Calculated properties

P4O9 in R-3c by r2SCAN+rVV10 -> conduction-band effective mass 4.30 mₑ
TmBr2F in Immm by r2SCAN+rVV10 -> conduction-band effective mass 0.68 mₑ
PbEr2Se4 in Pnma by r2SCAN+rVV10 -> conduction-band effective mass 1.30 mₑ
CsNa2Pb2Br7 in I4/mmm by r2SCAN+rVV10 -> conduction-band effective mass 0.33 mₑ